{"compound": "Cs2MnTe2", "space_group": "Ibam", "system": "at 300 K", "method": "r²SCAN+rVV10", "phonon frequency below which 50% of the heat is carried for a grain size of 100 nm [1/cm]": 25, "phonon frequency below which 90% of the heat is carried for a grain size of 100 nm [1/cm]": 65}
{"compound": "Sr6AlIr2O12", "space_group": "C2/m", "system": "at 600 K", "method": "r2SCAN", "phonon frequency below which 50% of the heat is carried for a grain size of 100 nm [1/cm]": 66, "phonon frequency below which 90% of the heat is carried for a grain size of 100 nm [1/cm]": 225}
{"compound": "Ca₂NbWN₅", "space_group": "Cmc2₁, #36", "system": "T = 600 K", "method": "r2SCAN", "phonon frequency below which 50% of the heat is carried for a grain size of 100 nm [1/cm]": 85, "phonon frequency below which 90% of the heat is carried for a grain size of 100 nm [1/cm]": 282}
{"compound": "ZnAs₂O₄ (zinc metaarsenite)", "space_group": "P4₂/mbc, #135", "system": "T = 600 K", "method": "r2SCAN", "phonon frequency below which 50% of the heat is carried for a grain size of 100 nm [1/cm]": 57, "phonon frequency below which 90% of the heat is carried for a grain size of 100 nm [1/cm]": 456}
{"compound": "Ca2Ru2O7", "space_group": "Ima2", "system": "at 300 K", "method": "r2SCAN", "phonon frequency below which 50% of the heat is carried for a grain size of 100 nm [1/cm]": 71, "phonon frequency below which 90% of the heat is carried for a grain size of 100 nm [1/cm]": 331}
{"compound": "RbVO(PO4)", "space_group": "P212121", "system": "at 300 K", "method": "r²SCAN+U", "phonon frequency below which 50% of the heat is carried for a grain size of 100 nm [1/cm]": 43, "phonon frequency below which 90% of the heat is carried for a grain size of 100 nm [1/cm]": 327}
{"compound": "MgZrO3", "space_group": "R3c", "system": "at 300 K", "method": "r2SCAN", "phonon frequency below which 50% of the heat is carried for a grain size of 100 nm [1/cm]": 106, "phonon frequency below which 90% of the heat is carried for a grain size of 100 nm [1/cm]": 307}
{"compound": "CaAl₂Si₂O₈ (CAS2)", "space_group": "P-3c1, #165", "system": "T = 600 K", "method": "r2SCAN", "phonon frequency below which 50% of the heat is carried for a grain size of 100 nm [1/cm]": 115, "phonon frequency below which 90% of the heat is carried for a grain size of 100 nm [1/cm]": 391}
{"compound": "Hg₃AsSe₄I", "space_group": "P6₃mc, #186", "system": "T = 300 K", "method": "r²SCAN+rVV10", "phonon frequency below which 50% of the heat is carried for a grain size of 100 nm [1/cm]": 21, "phonon frequency below which 90% of the heat is carried for a grain size of 100 nm [1/cm]": 45}
{"compound": "CaAl2SiN4", "space_group": "Pmn21", "system": "at 600 K", "method": "r2SCAN", "phonon frequency below which 50% of the heat is carried for a grain size of 100 nm [1/cm]": 134, "phonon frequency below which 90% of the heat is carried for a grain size of 100 nm [1/cm]": 398}
{"compound": "SrCuScTe₂Se", "space_group": "Cmcm, #63", "system": "T = 300 K", "method": "r²SCAN+rVV10", "phonon frequency below which 50% of the heat is carried for a grain size of 100 nm [1/cm]": 52, "phonon frequency below which 90% of the heat is carried for a grain size of 100 nm [1/cm]": 141}
{"compound": "CaYbInS₄", "space_group": "Pnma, #62", "system": "T = 600 K", "method": "r²SCAN+rVV10", "phonon frequency below which 50% of the heat is carried for a grain size of 100 nm [1/cm]": 38, "phonon frequency below which 90% of the heat is carried for a grain size of 100 nm [1/cm]": 130}
{"compound": "Zn₃(AsO₄)₂·8H₂O", "space_group": "C2/m, #12", "system": "T = 300 K", "method": "r²SCAN+rVV10", "phonon frequency below which 50% of the heat is carried for a grain size of 100 nm [1/cm]": 66, "phonon frequency below which 90% of the heat is carried for a grain size of 100 nm [1/cm]": 140}
{"compound": "Al₂Se₃ (aluminium selenide)", "space_group": "P3m1, #156", "system": "T = 300 K", "method": "r²SCAN+rVV10", "phonon frequency below which 50% of the heat is carried for a grain size of 100 nm [1/cm]": 77, "phonon frequency below which 90% of the heat is carried for a grain size of 100 nm [1/cm]": 130}
{"compound": "xenotime erbium orthophosphate", "system": "T = 600 K", "method": "r2SCAN", "phonon frequency below which 50% of the heat is carried for a grain size of 100 nm [1/cm]": 82, "phonon frequency below which 90% of the heat is carried for a grain size of 100 nm [1/cm]": 287}
{"compound": "Zr3Pd4Bi2Sb2", "space_group": "I-42m", "system": "at 600 K", "method": "r2SCAN", "phonon frequency below which 50% of the heat is carried for a grain size of 100 nm [1/cm]": 45, "phonon frequency below which 90% of the heat is carried for a grain size of 100 nm [1/cm]": 95}
{"compound": "CoV₂S₆", "space_group": "C2/m, #12", "system": "T = 300 K", "method": "r²SCAN+rVV10", "phonon frequency below which 50% of the heat is carried for a grain size of 100 nm [1/cm]": 95, "phonon frequency below which 90% of the heat is carried for a grain size of 100 nm [1/cm]": 224}
{"compound": "Sr₂PN₃", "space_group": "Cmce, #64", "system": "T = 300 K", "method": "r2SCAN", "phonon frequency below which 50% of the heat is carried for a grain size of 100 nm [1/cm]": 79, "phonon frequency below which 90% of the heat is carried for a grain size of 100 nm [1/cm]": 378}
{"compound": "YPaS₄", "space_group": "C2/m, #12", "system": "T = 300 K", "method": "r²SCAN+rVV10", "phonon frequency below which 50% of the heat is carried for a grain size of 100 nm [1/cm]": 64, "phonon frequency below which 90% of the heat is carried for a grain size of 100 nm [1/cm]": 138}
{"compound": "MnCr₂Se₆", "space_group": "C2/m, #12", "system": "T = 300 K", "method": "r²SCAN+rVV10", "phonon frequency below which 50% of the heat is carried for a grain size of 100 nm [1/cm]": 58, "phonon frequency below which 90% of the heat is carried for a grain size of 100 nm [1/cm]": 106}
{"compound": "Na4Al3Ge3O12I", "space_group": "P-43n", "system": "at 600 K", "method": "r2SCAN", "phonon frequency below which 50% of the heat is carried for a grain size of 100 nm [1/cm]": 59, "phonon frequency below which 90% of the heat is carried for a grain size of 100 nm [1/cm]": 188}
{"compound": "Al₂CrS₄", "space_group": "I-4, #82", "system": "T = 300 K", "method": "r2SCAN", "phonon frequency below which 50% of the heat is carried for a grain size of 100 nm [1/cm]": 68, "phonon frequency below which 90% of the heat is carried for a grain size of 100 nm [1/cm]": 165}
{"compound": "chernovite-(Y) (yttrium arsenate)", "system": "T = 300 K", "method": "r2SCAN", "phonon frequency below which 50% of the heat is carried for a grain size of 100 nm [1/cm]": 106, "phonon frequency below which 90% of the heat is carried for a grain size of 100 nm [1/cm]": 233}
{"compound": "TiP₂S₆", "space_group": "Fdd2, #43", "system": "T = 600 K", "method": "r2SCAN", "phonon frequency below which 50% of the heat is carried for a grain size of 100 nm [1/cm]": 36, "phonon frequency below which 90% of the heat is carried for a grain size of 100 nm [1/cm]": 114}
{"compound": "KYbSiS₄", "space_group": "P2₁, #4", "system": "T = 600 K", "method": "r2SCAN", "phonon frequency below which 50% of the heat is carried for a grain size of 100 nm [1/cm]": 33, "phonon frequency below which 90% of the heat is carried for a grain size of 100 nm [1/cm]": 69}
{"compound": "monoclinic SiP2O7", "space_group": "P21/c", "system": "at 300 K", "method": "r2SCAN", "phonon frequency below which 50% of the heat is carried for a grain size of 100 nm [1/cm]": 138, "phonon frequency below which 90% of the heat is carried for a grain size of 100 nm [1/cm]": 420}
{"compound": "SrLaCuGaO₅", "space_group": "Cm, #8", "system": "T = 300 K", "method": "r2SCAN", "phonon frequency below which 50% of the heat is carried for a grain size of 100 nm [1/cm]": 61, "phonon frequency below which 90% of the heat is carried for a grain size of 100 nm [1/cm]": 340}
{"compound": "CrSnVO6", "space_group": "P42nm", "system": "at 600 K", "method": "r²SCAN+U", "phonon frequency below which 50% of the heat is carried for a grain size of 100 nm [1/cm]": 105, "phonon frequency below which 90% of the heat is carried for a grain size of 100 nm [1/cm]": 299}
{"compound": "La₂AgGaSe₅", "space_group": "Cmc2₁, #36", "system": "T = 300 K", "method": "r²SCAN+rVV10", "phonon frequency below which 50% of the heat is carried for a grain size of 100 nm [1/cm]": 38, "phonon frequency below which 90% of the heat is carried for a grain size of 100 nm [1/cm]": 140}
{"compound": "β-La2WO6", "space_group": "P212121", "system": "at 300 K", "method": "r2SCAN", "phonon frequency below which 50% of the heat is carried for a grain size of 100 nm [1/cm]": 54, "phonon frequency below which 90% of the heat is carried for a grain size of 100 nm [1/cm]": 340}
{"compound": "LaOBr (lanthanum oxybromide)", "space_group": "P4/nmm, #129", "system": "T = 600 K", "method": "r2SCAN", "phonon frequency below which 50% of the heat is carried for a grain size of 100 nm [1/cm]": 69, "phonon frequency below which 90% of the heat is carried for a grain size of 100 nm [1/cm]": 347}
{"compound": "NdCrO₃ (neodymium chromite)", "space_group": "Pnma, #62", "system": "T = 300 K", "method": "r²SCAN+U", "phonon frequency below which 50% of the heat is carried for a grain size of 100 nm [1/cm]": 76, "phonon frequency below which 90% of the heat is carried for a grain size of 100 nm [1/cm]": 300}